Relaxed structures from a DFT study of (CH3)2NNH2 adsorbed on Ir(111) precovered with 7.8 Cl per nm²

They can include metastable forms and reference structures, such as a clean host or a free molecule. Learned potentials proposed many of the starting structures, and made any amorphous part.

A slab (C2Cl8H8Ir96N2), relaxed in rev-vdW-DF2 with the first 64 atoms held:
116
Lattice="10.9144 0 0 -5.4572 9.4522 0 0 0 30" pbc="T T F"
Ir 1.364 0.788 6
Ir 4.093 0.788 6
Ir 6.822 0.788 6
Ir 9.55 0.788 6
Ir 0 3.151 6
Ir 2.729 3.151 6
Ir 5.457 3.151 6
Ir 8.186 3.151 6
Ir -1.364 5.514 6
Ir 1.364 5.514 6
Ir 4.093 5.514 6
Ir 6.822 5.514 6
Ir -2.729 7.877 6
Ir 0 7.877 6
Ir 2.729 7.877 6
Ir 5.457 7.877 6
Ir 0 0 8.228
Ir 2.729 0 8.228
Ir 5.457 0 8.228
Ir 8.186 0 8.228
Ir -1.364 2.363 8.228
Ir 1.364 2.363 8.228
Ir 4.093 2.363 8.228
Ir 6.822 2.363 8.228
Ir -2.729 4.726 8.228
Ir 0 4.726 8.228
Ir 2.729 4.726 8.228
Ir 5.457 4.726 8.228
Ir -4.093 7.089 8.228
Ir -1.364 7.089 8.228
Ir 1.364 7.089 8.228
Ir 4.093 7.089 8.228
Ir 0 1.575 10.456
Ir 2.729 1.575 10.456
Ir 5.457 1.575 10.456
Ir 8.186 1.575 10.456
Ir -1.364 3.938 10.456
Ir 1.364 3.938 10.456
Ir 4.093 3.938 10.456
Ir 6.822 3.938 10.456
Ir -2.729 6.301 10.456
Ir 0 6.301 10.456
Ir 2.729 6.301 10.456
Ir 5.457 6.301 10.456
Ir -4.093 8.665 10.456
Ir -1.364 8.665 10.456
Ir 1.364 8.665 10.456
Ir 4.093 8.665 10.456
Ir 1.364 0.788 12.684
Ir 4.093 0.788 12.684
Ir 6.822 0.788 12.684
Ir 9.55 0.788 12.684
Ir 0 3.151 12.684
Ir 2.729 3.151 12.684
Ir 5.457 3.151 12.684
Ir 8.186 3.151 12.684
Ir -1.364 5.514 12.684
Ir 1.364 5.514 12.684
Ir 4.093 5.514 12.684
Ir 6.822 5.514 12.684
Ir -2.729 7.877 12.684
Ir 0 7.877 12.684
Ir 2.729 7.877 12.684
Ir 5.457 7.877 12.684
Ir 2.741 0 14.893
Ir -1.353 2.36 14.95
Ir 1.372 2.363 14.902
Ir 4.11 2.351 14.873
Ir 0.011 4.717 14.889
Ir 2.745 4.715 14.908
Ir 8.179 4.716 14.893
Ir -4.083 7.09 14.95
Ir -1.36 7.099 14.892
Ir 1.353 7.085 14.913
Ir 4.093 7.082 14.874
Ir 5.447 9.444 14.885
Ir 6.846 2.353 14.962
Ir 5.474 4.739 14.951
Ir 0.021 9.446 14.96
Ir 2.732 9.446 14.951
Ir 2.774 1.595 17.02
Ir 0.032 6.302 17.049
Ir 2.731 6.276 17.02
Ir 0.007 1.58 17.057
Ir 5.48 1.568 17.089
Ir -1.348 3.911 17.063
Ir 1.387 3.944 17.138
Ir 4.105 3.942 17.071
Ir -2.742 6.312 17.064
Ir 1.379 8.628 17.146
Ir 4.119 8.611 17.102
Ir -4.084 8.656 17.052
Ir -1.369 8.661 17.144
Ir 8.228 1.551 17.161
Ir 6.833 3.947 17.151
Ir 5.454 6.311 17.197
Cl -1.356 5.511 18.941
Cl 4.24 2.409 19.023
Cl 1.116 0.797 19.062
N 4.355 8.194 19.141
N 5.047 6.898 19.353
Cl 8.617 1.526 19.459
Cl 1.381 3.996 19.479
Cl 6.833 4.004 19.473
H 3.172 5.894 19.512
Cl 1.394 8.161 19.46
Cl -1.596 8.676 19.466
H 3.389 8.155 19.556
H 4.893 8.952 19.596
H -3.941 7.746 19.717
C 4.111 5.997 20.072
H 4.591 5.017 20.161
C 6.23 7.128 20.225
H 6.67 6.152 20.445
H 3.897 6.415 21.071
H 5.897 7.611 21.159

A slab (C2Cl8H8Ir96N2), relaxed in rev-vdW-DF2 with the first 64 atoms held:
116
Lattice="10.9144 0 0 -5.4572 9.4522 0 0 0 30" pbc="T T F"
Ir 1.364 0.788 6
Ir 4.093 0.788 6
Ir 6.822 0.788 6
Ir 9.55 0.788 6
Ir 0 3.151 6
Ir 2.729 3.151 6
Ir 5.457 3.151 6
Ir 8.186 3.151 6
Ir -1.364 5.514 6
Ir 1.364 5.514 6
Ir 4.093 5.514 6
Ir 6.822 5.514 6
Ir -2.729 7.877 6
Ir 0 7.877 6
Ir 2.729 7.877 6
Ir 5.457 7.877 6
Ir 0 0 8.228
Ir 2.729 0 8.228
Ir 5.457 0 8.228
Ir 8.186 0 8.228
Ir -1.364 2.363 8.228
Ir 1.364 2.363 8.228
Ir 4.093 2.363 8.228
Ir 6.822 2.363 8.228
Ir -2.729 4.726 8.228
Ir 0 4.726 8.228
Ir 2.729 4.726 8.228
Ir 5.457 4.726 8.228
Ir -4.093 7.089 8.228
Ir -1.364 7.089 8.228
Ir 1.364 7.089 8.228
Ir 4.093 7.089 8.228
Ir 0 1.575 10.456
Ir 2.729 1.575 10.456
Ir 5.457 1.575 10.456
Ir 8.186 1.575 10.456
Ir -1.364 3.938 10.456
Ir 1.364 3.938 10.456
Ir 4.093 3.938 10.456
Ir 6.822 3.938 10.456
Ir -2.729 6.301 10.456
Ir 0 6.301 10.456
Ir 2.729 6.301 10.456
Ir 5.457 6.301 10.456
Ir -4.093 8.665 10.456
Ir -1.364 8.665 10.456
Ir 1.364 8.665 10.456
Ir 4.093 8.665 10.456
Ir 1.364 0.788 12.684
Ir 4.093 0.788 12.684
Ir 6.822 0.788 12.684
Ir 9.55 0.788 12.684
Ir 0 3.151 12.684
Ir 2.729 3.151 12.684
Ir 5.457 3.151 12.684
Ir 8.186 3.151 12.684
Ir -1.364 5.514 12.684
Ir 1.364 5.514 12.684
Ir 4.093 5.514 12.684
Ir 6.822 5.514 12.684
Ir -2.729 7.877 12.684
Ir 0 7.877 12.684
Ir 2.729 7.877 12.684
Ir 5.457 7.877 12.684
Ir -0.001 0.004 14.872
Ir 1.368 2.37 14.93
Ir 4.095 2.367 14.862
Ir 6.831 2.362 14.905
Ir 2.724 4.724 14.944
Ir 5.475 4.739 14.882
Ir -4.079 7.092 14.934
Ir 4.087 7.082 14.854
Ir -2.73 9.435 14.877
Ir 0.008 9.431 14.877
Ir 2.732 9.448 14.875
Ir -1.356 2.367 14.96
Ir -2.707 4.724 14.972
Ir 0.002 4.717 14.991
Ir -1.356 7.075 14.978
Ir 1.355 7.072 14.969
Ir 2.746 1.581 17.02
Ir 5.47 1.565 16.995
Ir 5.449 6.323 17.037
Ir 4.093 8.654 17
Ir 0.005 1.547 17.091
Ir 8.193 1.544 17.088
Ir 4.129 3.939 17.067
Ir 6.819 3.939 17.09
Ir 2.739 6.304 17.095
Ir -1.356 8.64 17.082
Ir -4.109 8.67 17.072
Ir 1.385 8.653 17.102
Ir -1.373 3.9 17.175
Ir 1.413 3.912 17.154
Ir -2.75 6.315 17.158
Ir 0.017 6.317 17.241
Cl 4.001 0.781 18.976
Cl 0.598 0.356 19.141
Cl 7.518 0.409 19.148
Cl 5.518 3.777 19.133
Cl 4.148 6.848 19.064
N -0.019 6.212 19.412
Cl -1.564 3.544 19.471
Cl 1.792 3.67 19.465
Cl -3.132 6.508 19.471
H 0.437 5.298 19.609
H -1.033 6.111 19.627
N 0.551 7.216 20.264
H -1.299 8.215 20.431
H 2.318 6.095 20.546
C 1.586 6.658 21.131
C -0.47 7.888 21.063
H -0.009 8.766 21.535
H 2.095 7.495 21.629
H 1.153 5.986 21.901
H -0.873 7.221 21.854

A slab (C2Cl8H8Ir96N2), relaxed in rev-vdW-DF2 with the first 64 atoms held:
116
Lattice="10.9144 0 0 -5.4572 9.4522 0 0 0 30" pbc="T T F"
Ir 1.364 0.788 6
Ir 4.093 0.788 6
Ir 6.822 0.788 6
Ir 9.55 0.788 6
Ir 0 3.151 6
Ir 2.729 3.151 6
Ir 5.457 3.151 6
Ir 8.186 3.151 6
Ir -1.364 5.514 6
Ir 1.364 5.514 6
Ir 4.093 5.514 6
Ir 6.822 5.514 6
Ir -2.729 7.877 6
Ir 0 7.877 6
Ir 2.729 7.877 6
Ir 5.457 7.877 6
Ir 0 0 8.228
Ir 2.729 0 8.228
Ir 5.457 0 8.228
Ir 8.186 0 8.228
Ir -1.364 2.363 8.228
Ir 1.364 2.363 8.228
Ir 4.093 2.363 8.228
Ir 6.822 2.363 8.228
Ir -2.729 4.726 8.228
Ir 0 4.726 8.228
Ir 2.729 4.726 8.228
Ir 5.457 4.726 8.228
Ir -4.093 7.089 8.228
Ir -1.364 7.089 8.228
Ir 1.364 7.089 8.228
Ir 4.093 7.089 8.228
Ir 0 1.575 10.456
Ir 2.729 1.575 10.456
Ir 5.457 1.575 10.456
Ir 8.186 1.575 10.456
Ir -1.364 3.938 10.456
Ir 1.364 3.938 10.456
Ir 4.093 3.938 10.456
Ir 6.822 3.938 10.456
Ir -2.729 6.301 10.456
Ir 0 6.301 10.456
Ir 2.729 6.301 10.456
Ir 5.457 6.301 10.456
Ir -4.093 8.665 10.456
Ir -1.364 8.665 10.456
Ir 1.364 8.665 10.456
Ir 4.093 8.665 10.456
Ir 1.364 0.788 12.684
Ir 4.093 0.788 12.684
Ir 6.822 0.788 12.684
Ir 9.55 0.788 12.684
Ir 0 3.151 12.684
Ir 2.729 3.151 12.684
Ir 5.457 3.151 12.684
Ir 8.186 3.151 12.684
Ir -1.364 5.514 12.684
Ir 1.364 5.514 12.684
Ir 4.093 5.514 12.684
Ir 6.822 5.514 12.684
Ir -2.729 7.877 12.684
Ir 0 7.877 12.684
Ir 2.729 7.877 12.684
Ir 5.457 7.877 12.684
Ir 8.187 0.013 14.903
Ir 4.105 2.364 14.894
Ir 6.826 2.375 14.873
Ir -0.008 4.715 14.893
Ir 2.744 4.716 14.889
Ir -1.357 7.093 14.946
Ir 1.369 7.093 14.892
Ir 4.091 7.069 14.915
Ir -2.737 9.438 14.884
Ir 0.007 9.449 14.902
Ir 5.454 9.449 14.872
Ir -1.342 2.362 14.95
Ir 1.376 2.362 14.954
Ir -2.72 4.744 14.964
Ir 5.467 4.739 14.962
Ir -4.091 7.084 14.955
Ir 5.506 1.588 17.019
Ir 4.076 8.669 17.018
Ir 2.735 1.57 17.056
Ir 8.205 1.57 17.07
Ir 1.376 3.907 17.065
Ir 4.098 3.916 17.14
Ir 6.833 3.945 17.089
Ir -0.008 6.315 17.057
Ir 2.753 6.312 17.053
Ir 5.44 6.318 17.149
Ir -4.121 8.695 17.098
Ir -1.348 8.653 17.06
Ir 1.393 8.663 17.141
Ir 0.019 1.549 17.199
Ir -1.341 3.928 17.152
Ir -2.72 6.333 17.161
Cl 1.372 5.51 18.941
Cl 6.938 2.452 19.022
Cl 3.98 0.551 19.063
N -4.362 9.104 19.139
N 0.32 0.898 19.353
Cl 3.992 3.708 19.463
Cl -1.29 3.891 19.474
Cl 5.068 6.543 19.468
Cl -2.531 6.681 19.458
Cl 1.434 8.632 19.483
H 3.971 9.224 19.502
H 6.04 8.286 19.557
H -3.435 9.194 19.591
H 2.012 2.147 19.724
C 9.983 0.534 20.066
H 9.373 1.438 20.154
C 1.108 1.804 20.232
H 0.48 2.669 20.461
H 10.236 0.138 21.065
H 1.366 1.266 21.16

A slab (C2Cl8H8Ir96N2), relaxed in rev-vdW-DF2 with the first 64 atoms held:
116
Lattice="10.9144 0 0 -5.4572 9.4522 0 0 0 30" pbc="T T F"
Ir 1.364 0.788 6
Ir 4.093 0.788 6
Ir 6.822 0.788 6
Ir 9.55 0.788 6
Ir 0 3.151 6
Ir 2.729 3.151 6
Ir 5.457 3.151 6
Ir 8.186 3.151 6
Ir -1.364 5.514 6
Ir 1.364 5.514 6
Ir 4.093 5.514 6
Ir 6.822 5.514 6
Ir -2.729 7.877 6
Ir 0 7.877 6
Ir 2.729 7.877 6
Ir 5.457 7.877 6
Ir 0 0 8.228
Ir 2.729 0 8.228
Ir 5.457 0 8.228
Ir 8.186 0 8.228
Ir -1.364 2.363 8.228
Ir 1.364 2.363 8.228
Ir 4.093 2.363 8.228
Ir 6.822 2.363 8.228
Ir -2.729 4.726 8.228
Ir 0 4.726 8.228
Ir 2.729 4.726 8.228
Ir 5.457 4.726 8.228
Ir -4.093 7.089 8.228
Ir -1.364 7.089 8.228
Ir 1.364 7.089 8.228
Ir 4.093 7.089 8.228
Ir 0 1.575 10.456
Ir 2.729 1.575 10.456
Ir 5.457 1.575 10.456
Ir 8.186 1.575 10.456
Ir -1.364 3.938 10.456
Ir 1.364 3.938 10.456
Ir 4.093 3.938 10.456
Ir 6.822 3.938 10.456
Ir -2.729 6.301 10.456
Ir 0 6.301 10.456
Ir 2.729 6.301 10.456
Ir 5.457 6.301 10.456
Ir -4.093 8.665 10.456
Ir -1.364 8.665 10.456
Ir 1.364 8.665 10.456
Ir 4.093 8.665 10.456
Ir 1.364 0.788 12.684
Ir 4.093 0.788 12.684
Ir 6.822 0.788 12.684
Ir 9.55 0.788 12.684
Ir 0 3.151 12.684
Ir 2.729 3.151 12.684
Ir 5.457 3.151 12.684
Ir 8.186 3.151 12.684
Ir -1.364 5.514 12.684
Ir 1.364 5.514 12.684
Ir 4.093 5.514 12.684
Ir 6.822 5.514 12.684
Ir -2.729 7.877 12.684
Ir 0 7.877 12.684
Ir 2.729 7.877 12.684
Ir 5.457 7.877 12.684
Ir 0.002 0.005 14.856
Ir -1.354 2.37 14.947
Ir 1.367 2.367 14.947
Ir 4.089 2.357 14.866
Ir 6.838 2.361 14.871
Ir 2.718 4.718 14.935
Ir 5.468 4.732 14.87
Ir -4.089 7.082 14.928
Ir 4.082 7.086 14.873
Ir -2.732 9.43 14.886
Ir 0 9.438 14.91
Ir 2.727 9.442 14.873
Ir -2.708 4.726 14.963
Ir 0.004 4.724 14.993
Ir -1.355 7.078 14.984
Ir 1.358 7.073 14.986
Ir 5.471 1.569 16.997
Ir 4.095 3.913 17.027
Ir 5.443 6.309 17.048
Ir -4.122 8.657 17.047
Ir 4.099 8.662 17.005
Ir 2.743 1.547 17.068
Ir 8.198 1.547 17.066
Ir 0.004 1.556 17.078
Ir 6.838 3.936 17.058
Ir -2.764 6.304 17.145
Ir 2.747 6.309 17.113
Ir -1.37 8.661 17.113
Ir 1.384 8.66 17.115
Ir -1.372 3.907 17.172
Ir 1.405 3.916 17.166
Ir 0.015 6.332 17.245
Cl 5.508 3.244 18.994
Cl 0.19 0.178 19.089
Cl 7.497 0.439 19.135
Cl 3.552 0.472 19.132
Cl 4.219 6.316 19.127
N -0.119 6.289 19.418
Cl -3.249 6.387 19.444
Cl -1.571 3.534 19.464
Cl 1.742 3.738 19.484
H -1.122 6.069 19.571
H 0.431 5.443 19.685
H 2.28 7.14 20.066
N 0.216 7.398 20.27
C 1.532 7.205 20.857
H -1.768 7.827 20.867
C -0.792 7.614 21.311
H 1.581 6.29 21.483
H 1.763 8.079 21.479
H -0.472 8.488 21.893
H -0.882 6.741 21.991

A slab (Cl8Ir96), relaxed in rev-vdW-DF2 with the first 64 atoms held:
104
Lattice="10.9144 0 0 -5.4572 9.4522 0 0 0 30" pbc="T T F"
Ir 1.364 0.788 6
Ir 4.093 0.788 6
Ir 6.822 0.788 6
Ir 9.55 0.788 6
Ir 0 3.151 6
Ir 2.729 3.151 6
Ir 5.457 3.151 6
Ir 8.186 3.151 6
Ir -1.364 5.514 6
Ir 1.364 5.514 6
Ir 4.093 5.514 6
Ir 6.822 5.514 6
Ir -2.729 7.877 6
Ir 0 7.877 6
Ir 2.729 7.877 6
Ir 5.457 7.877 6
Ir 0 0 8.228
Ir 2.729 0 8.228
Ir 5.457 0 8.228
Ir 8.186 0 8.228
Ir -1.364 2.363 8.228
Ir 1.364 2.363 8.228
Ir 4.093 2.363 8.228
Ir 6.822 2.363 8.228
Ir -2.729 4.726 8.228
Ir 0 4.726 8.228
Ir 2.729 4.726 8.228
Ir 5.457 4.726 8.228
Ir -4.093 7.089 8.228
Ir -1.364 7.089 8.228
Ir 1.364 7.089 8.228
Ir 4.093 7.089 8.228
Ir 0 1.575 10.456
Ir 2.729 1.575 10.456
Ir 5.457 1.575 10.456
Ir 8.186 1.575 10.456
Ir -1.364 3.938 10.456
Ir 1.364 3.938 10.456
Ir 4.093 3.938 10.456
Ir 6.822 3.938 10.456
Ir -2.729 6.301 10.456
Ir 0 6.301 10.456
Ir 2.729 6.301 10.456
Ir 5.457 6.301 10.456
Ir -4.093 8.665 10.456
Ir -1.364 8.665 10.456
Ir 1.364 8.665 10.456
Ir 4.093 8.665 10.456
Ir 1.364 0.788 12.684
Ir 4.093 0.788 12.684
Ir 6.822 0.788 12.684
Ir 9.55 0.788 12.684
Ir 0 3.151 12.684
Ir 2.729 3.151 12.684
Ir 5.457 3.151 12.684
Ir 8.186 3.151 12.684
Ir -1.364 5.514 12.684
Ir 1.364 5.514 12.684
Ir 4.093 5.514 12.684
Ir 6.822 5.514 12.684
Ir -2.729 7.877 12.684
Ir 0 7.877 12.684
Ir 2.729 7.877 12.684
Ir 5.457 7.877 12.684
Ir 0.007 0.017 14.903
Ir 1.389 2.369 14.944
Ir 4.105 2.365 14.923
Ir 6.821 2.362 14.858
Ir 9.551 2.359 14.885
Ir -2.704 4.729 14.949
Ir 0.005 4.726 14.883
Ir 2.745 4.717 14.891
Ir 5.472 4.742 14.947
Ir -4.07 7.077 14.905
Ir 1.364 7.104 14.897
Ir 4.088 7.078 14.905
Ir -2.737 9.441 14.911
Ir 2.745 9.443 14.939
Ir 0.007 9.451 14.924
Ir -1.347 7.096 14.959
Ir 5.494 1.594 17.044
Ir 1.41 3.922 17.05
Ir 0.001 1.575 17.105
Ir 2.729 1.56 17.112
Ir 8.184 1.567 17.052
Ir -1.345 3.912 17.09
Ir 4.115 3.94 17.149
Ir 6.842 3.939 17.082
Ir -0.004 6.316 17.075
Ir 2.759 6.313 17.058
Ir 5.468 6.281 17.081
Ir -4.085 8.674 17.057
Ir -1.37 8.664 17.108
Ir 4.088 8.675 17.075
Ir -2.699 6.287 17.154
Ir 1.38 8.666 17.154
Cl 6.915 2.447 19.021
Cl 1.355 5.529 18.955
Cl 5.424 7.896 19.004
Cl 3.503 0.453 19.138
Cl -0.581 2.724 19.157
Cl 4.144 4.029 19.47
Cl -2.581 6.185 19.466
Cl 1.466 8.688 19.474
